Crystal & System & Theory & Remark & Result \\
\hline
unsupported 8-cation-layer HfO2 (-101) slab cleaved from the monoclinic P21/c phase & with 3 H2O taken up on each face per 35 Å² cell & r2SCAN+rVV10 & not checked against measurements; sensitive to the arrangement of H; the k-mesh can miss a band edge & bulk-referenced electron affinity (average of the two surfaces) 1.75 eV \\
SiO2(101) (α-cristobalite, 4.9 single silanols/nm²) & reaction La-O-H* + InMe3 → La-O-InMe2* + CH4 (next cycle's ligand exchange; following O-H* + LaCp3 → O-La(C5H5)2* + CpH and then O-La(C5H5)2* + H2O → O-La(C5H5)(OH)* + CpH and then O-La(C5H5)(OH)* + H2O → O-La(OH)2* + CpH; the grafted La is bonded to two O and two OH of the surface), 1.63 nm² cell & transition-state theory on HSE06-D3(BJ)//r2SCAN+rVV10 with a ωB97M-V cluster correction & r2SCAN+rVV10 missed its lab check on barriers; a higher saddle may lie on the way; the reference surface relaxed to a lower form; the starting fragment isn't quite the equation's & log10(r/s⁻¹) per free site from the gas at 1 Torr and 300 °C 2.1; log10(r/s⁻¹) per free site from the gas at 1 Torr and 400 °C 1.9; log10 of the rate constant (s⁻¹) for reaction from the adsorbed state at 100 °C -2.3; log10 of the rate constant (s⁻¹) for reaction from the adsorbed state at 200 °C 0.6; log10 of the rate constant (s⁻¹) for reaction from the adsorbed state at 300 °C 2.5; log10 of the rate constant (s⁻¹) for reaction from the adsorbed state at 400 °C 3.8 \\
α-Al2O3 & substitutional F impurity at the O site next to a H interstitial defect, net spin 1 μB at charge +1 and 0 μB at charge 0 & DD-r2SCAN & one charge is never the lowest (negative U); one vibration describes it poorly; such values missed their lab check & Huang–Rhys factor in charge state +1, starting from the geometry of charge state 0 69; effective phonon energy at charge +1, +1/0 configuration coordinate 44 meV; Huang–Rhys factor in charge state 0, starting from the geometry of charge state +1 51; effective phonon energy at charge 0, +1/0 configuration coordinate 52 meV; PL band width W(0 K) for electron capture by the +1 state 0.66 eV; 0 K emission peak width (FWHM) for capture of a VBM hole by the 0 charge state 0.79 eV \\
BH2OC(CF3)(CHC(CF3)(O))(a) → BHOC(CF3)(CHC(CF3)(O))(a) + H(a) on iridium(111) & - & r2SCAN+rVV10//rev-vdW-DF2 & the same calculation in rev-vdW-DF2 missed its lab check; a bond is so stretched that an adsorbate may be little more than its pieces; a lower, chelated state may have been missed; the path may not begin at the reactant's pose; no saddle was found on the path & E_max(proposed path) − E(adsorbed reactant) 0.00 eV \\